First-principles data

Crystal & Method & Height of Ru relative to the top atomic plane of the clean surface [Å] & Distance of Ru from the ideal lattice position [Å] & Shortest Ru–Al distance [Å] & Shortest Ru–Ni distance [Å] & Bader net atomic charge Q(Ru) [e] & Largest atomic displacement in the host lattice [Å] \\
\hline
one Ru atom filling a single Ni vacancy 4.3 Å beneath the Al-terminated (100) facet of NiAl & rev-vdW-DF2 & -4.27 & 0.03 & 2.52 & 2.87 & -2.72 & 0.08 \\